First-principles data

Crystal & Space group & System & Functional & Remark & Result \\
\hline
Cr$_{4}$MoHf & F$\bar{4}$3m & - & hybrid DFT (HSE06) & - & density of states within about 0.4 eV of the Fermi level 0.618 states/eV per atom \\
magnesium indium selenide & I$\bar{4}$2m & (101) surface, d$_{slab}$ = 5.2 Å & DFT (PBEsol) & - & surface energy 0.32 J/m² \\
Rh$_{3}$Pu & Pm$\bar{3}$m & - & SOGGA & - & density of states within about 0.2 eV of the Fermi level 4.400 states/eV per atom; mean Fermi velocity 1.008 10⁵ m/s \\
4Hb-tantalum diselenide & - & Sc$_{Ta}$ center (site 1 of 2), substituted fraction x = 1/16 & DFT-LDA & doubtful: it includes the strain energy of another functional's geometry & substitution energy -1.70 eV \\
AuIn2SnBi & P3m1 & (11-20) surface, 9.0 Å film & DFT (PBEsol) & - & work function 4.11 eV \\
Pd5Ag7 & C2/m & (100) surface, 6.4 Å film & DFT (PBEsol) & doubtful & density of states within about 0.2 eV of the Fermi level 0.491 states/eV per atom \\
Zr$_{8}$C$_{4}$O$_{3}$ & C2/m & neutral V$_{Zr}$ center (next to 3 C and 2 O), 30-atom supercell & DFT-LDA & - & density of states within about 0.4 eV of the Fermi level 0.308 states/eV per atom \\
Au$_{2}$Sc$_{3}$Mg & P4/mmm & (101) surface, d$_{slab}$ = 13.0 Å & DFT-LDA & - & work function 3.88 eV \\